First-principles data

HSE run on 4H-silicon carbide in No. 186, S_i diffusion, path: the lowest for long-range travel within one plane, charge 0 (remark: a rival form or path lies close; not checked against measurements) finished: ΔVm (> 0 if the migration barrier rises under compression) = 0.7 Å³, slope of migration energy vs. tensile biaxial strain in the (001) plane = -7 meV/%, min. dE_m/dε over orientations (uniaxial stress ∥ [100], tensile ε > 0) = -6 meV/%, highest change in migration barrier per unit tensile strain over all orientations, uniaxial stress along [100] = 3 meV/%
DD-r2SCAN run on diamond cubic Si in Fd-3m, Ga migration by the vacancy mechanism, path: the lowest for long-range travel, on Si's site, paired with a vacancy of Si, charge -1 (remark: the same calculation in r2SCAN missed its lab check) finished: ΔVm (> 0 if the migration barrier rises under compression) = -14.2 Å³, rate of change of the diffusion barrier with equibiaxial tensile strain in the (001) plane, lowest value over orientations = 109 meV/%, rate of change of the diffusion barrier with equibiaxial tensile strain in the (001) plane, highest value over orientations = 114 meV/%, min. dE_m/dε over orientations (uniaxial stress ∥ [110], tensile ε > 0) = -17 meV/%, highest change in migration barrier per unit tensile strain over all orientations, uniaxial stress along [110] = 123 meV/%